HfPdSi [Pnma], (001) surface, film thickness 11.3 Å
functional: r2SCAN
E$_{surf}$: 2.54 J/m^2

MgSnAs2 [R3m], (11-20) surface, 6.4 Å film
functional: r2SCAN
remark: doubtful: it includes the strain energy of another functional's geometry
E$_{surf}$: 0.62 J/m^2

Mn$_2$CoNi [P4/mmm], (110) surface, film thickness 4.0 Å
functional: BLYP
remark: doubtful: it includes the strain energy of another functional's geometry
E$_{surf}$: 1.76 J/m^2

CsCl-type KI, (110) surface, film thickness 12.3 Å
functional: PET-MAD-S 1.6+D3(BJ) (machine-learned potential)
E$_{surf}$: 0.24 J/m^2
measured: KI (Fm-3m): surface energy 0.139 J/m² ((001) face, extrapolated to 0 K, cleavage or contact angle)

TaNbC2 [P4/mmm], (110) surface, 8.9 Å film
functional: r2SCAN
remark: doubtful: it includes the strain energy of another functional's geometry
E$_{surf}$: 1.56 J/m^2

Ta2NbTe6 [Cm], (010) surface, 7.2 Å film
functional: PBE
E$_{surf}$: 0.45 J/m^2

delafossite CuInO$_2$ [R$\bar{3}$m], (10$\bar{1}$0) surface, film thickness 3.9 Å
functional: PBE
E$_{surf}$: 1.14 J/m^2

YSc$_2$N$_3$ [I4/mmm], (110) surface, film thickness 9.3 Å
functional: PBEsol
E$_{surf}$: 1.09 J/m^2

CdZnTe$_2$ [R3m], (11$\bar{2}$0) surface, film thickness 6.8 Å
functional: PBEsol+D3(BJ)
remark: doubtful: it includes the strain energy of another functional's geometry
E$_{surf}$: 0.49 J/m^2

ScTaB$_2$ [Pmn2$_1$], (100) surface, film thickness 4.7 Å
functional: PBEsol
E$_{surf}$: 2.88 J/m^2

TaWN$_2$ [Pmn2$_1$], (100) surface, film thickness 6.1 Å
functional: WC
remark: doubtful: it includes the strain energy of another functional's geometry
E$_{surf}$: 1.27 J/m^2

Zn3SSe2 [Cmc21], (100) surface, 5.9 Å film
functional: LDA
remark: doubtful: it includes the strain energy of another functional's geometry
E$_{surf}$: 0.54 J/m^2

β-Si$_3$N$_4$, (0001) surface, film thickness 7.3 Å
functional: r2SCAN+D3(BJ)
remark: doubtful: it includes the strain energy of another functional's geometry
E$_{surf}$: 3.24 J/m^2
measured: Si3N4 (phase not stated): mean surface energy 1.8 J/m² (clean powder surface)

Pb$_3$S$_2$Se [I4/mmm], (110) surface, film thickness 6.0 Å
functional: PET-OMat-S (machine-learned potential)
E$_{surf}$: 0.09 J/m^2

Li2ZnGe [F-43m], (110) surface, 6.5 Å film
functional: PBE+D3(BJ)
remark: doubtful: it includes the strain energy of another functional's geometry
E$_{surf}$: 1.10 J/m^2

rock-salt TaC [Fm-3m], (110) surface, 11.1 Å film
functional: PBEsol
remark: doubtful: it includes the strain energy of another functional's geometry
E$_{surf}$: 3.60 J/m^2
measured: TaC (phase not stated): mean surface energy 1.29 J/m² (1373 K)

Cd$_2$ZnS$_2$Se [P3m1], (11$\bar{2}$0) surface, film thickness 8.3 Å
functional: PBE
E$_{surf}$: 0.25 J/m^2

AuBe [P2$_1$3], (001) surface, film thickness 9.3 Å
functional: PBE+SOC
remark: doubtful: it includes the strain energy of another functional's geometry
E$_{surf}$: 1.08 J/m^2

CuGaSSe [P3m1], (11$\bar{2}$0) surface, film thickness 3.9 Å
functional: PBE
E$_{surf}$: 0.11 J/m^2

NiAgCu$_2$ [I$\bar{4}$m2], (100) surface, film thickness 3.7 Å
functional: PBEsol
E$_{surf}$: 1.60 J/m^2

TaWSi4 [Cmmm], (010) surface, 15.9 Å film
functional: PBEsol
E$_{surf}$: 2.48 J/m^2

thorite (ThSiO$_4$), (110) surface, film thickness 12.6 Å
functional: PBEsol
E$_{surf}$: 1.16 J/m^2

TiTaAl4 [Amm2], (010) surface, 5.9 Å film
functional: optB88-vdW
remark: doubtful: it includes the strain energy of another functional's geometry
E$_{surf}$: 1.84 J/m^2

PbGeCSi [P3m1], (11$\bar{2}$0) surface, film thickness 3.8 Å
functional: MACE-MPA-0 (machine-learned potential)
E$_{surf}$: 0.67 J/m^2